Calculated properties

[DD-RSH-CAM] ordered GeSe0.25S0.75 (space group No. 2), interstitial Mg atom, ordered alloy (remark: the guest may have taken a host atom's site): shortest Mg–S separation, defect charge 0 = 2.45 Å